According to GGA-PBEsol, Rb2K2Sr3CaBi4 (Fmm2) has an E_form of -0.69 eV atom⁻¹. At the DFT-LDA level, TaScN2O (Pmc2_1) (remark: doubtful: it includes the strain energy of another functional's geometry) shows an E_form of -2.16 eV atom⁻¹. At the LAK level, Ir2TaZr5 (P-4m2) (remark: doubtful: it includes the strain energy of another functional's geometry) shows an E_form of -0.43 eV atom⁻¹. At the r²SCAN level, Pd3TeSe5 (P3m1) (remark: doubtful: it includes the strain energy of another functional's geometry) shows an E_form of -0.30 eV atom⁻¹. According to AM05+SOC, RhLa2 (R-3m) (remark: doubtful: it includes the strain energy of another functional's geometry) has an E_form of -0.46 eV atom⁻¹. According to DFT-LDA, Ru3Pt (Pm-3m) has an E_form of 0.06 eV atom⁻¹. At the r²SCAN level, LiK2I2Br (Immm) shows an E_form of -1.76 eV atom⁻¹. According to GGA-PBEsol, Cu2Nb (Immm) has an E_form of 0.12 eV atom⁻¹. At the r²SCAN level, Hf2TaAu (P4/mmm) shows an E_form of -0.25 eV atom⁻¹. At the GGA-PBEsol level, CdSc3N (Pm-3m) shows an E_form of -1.08 eV atom⁻¹. At the r²SCAN-L level, InHf2B2 (Cmmm) shows an E_form of -0.60 eV atom⁻¹. According to GGA-PBEsol, BiK2LiI6 (R3) has an E_form of -1.18 eV atom⁻¹. According to RPA@PBEsol, IrRh2Pt (I-4m2) (remark: doubtful: it includes the strain energy of another functional's geometry) has an E_form of -0.01 eV atom⁻¹. According to r²SCAN, CuFe4Cr (F-43m) has an E_form of 0.44 eV atom⁻¹. According to MACE-MPA-0 (machine-learned potential), Co10SiGe (C2/m) has an E_form of -0.10 eV atom⁻¹. According to HSE, CrW2Si2C5 (P3m1) has an E_form of 0.40 eV atom⁻¹. At the r²SCAN level, Zr4IrCu (Cmmm) shows an E_form of -0.43 eV atom⁻¹. At the r²SCAN+SOC level, ordered CsPbCl2.5Br0.5 (Amm2) shows an E_form of -1.69 eV atom⁻¹. At the rVV10 level, Ti3Se4Te2 (P3m1) shows an E_form of -0.94 eV atom⁻¹. At the DFT-LDA level, PtIrNb6 (Pm-3) shows an E_form of -0.43 eV atom⁻¹. According to SCAN+rVV10, VSc2PO8 (I-4m2) has an E_form of -3.26 eV atom⁻¹. At the r²SCAN level, In3Ga3AlP7 (R3m) shows an E_form of -0.46 eV atom⁻¹. According to r²SCAN-L, HfTi3Si2 (P-3m1) (remark: doubtful: it includes the strain energy of another functional's geometry) has an E_form of -0.54 eV atom⁻¹. According to GGA-PBEsol, ZnMn4SSeTe3 (Cm) (remark: not the ground state) has an E_form of -0.09 eV atom⁻¹.